With HSE06, we obtain for fluorine incorporated on the nitrogen sublattice adjacent to indium incorporated on the gallium sublattice (FN–InGa) in wurtzite gallium nitride [P6_3mc] (charge +1, spin 1/2, about Cs symmetry, nucleus: Ga with 4 N at 1.93 to 1.97 Å, 5.52 Å from the atom with the most spin, mean of 2 alike) (remark: this charge is never the stable one; the isotropic part lacks core polarization) a gallium-69 contact hyperfine constant of 20.8 MHz and a ⁶⁹Ga anisotropic hyperfine parameter b (A∥ = a + 2b) of 1.11 MHz.